First-principles data

HSE gives an O vacancy near the interface of HfO2 on GaN(0001) (3.9 Å into the amorphous HfO2 from interface 2, the N face, (000-1), of GaN against HfO2, at a site bonded to 4 Hf) (remark: one site in one model; this method missed its lab check) an A_iso(177Hf) of the atom with the highest spin population, q = +1 of 93.2 MHz.